Ni3Co2Pt (Pm) was studied in r2SCAN+rVV10 (remark: doubtful: it includes the strain energy of another functional's geometry), where its energy of mixing from NiPt and NiCo in the P2/m structure equals 12.06 meV/atom.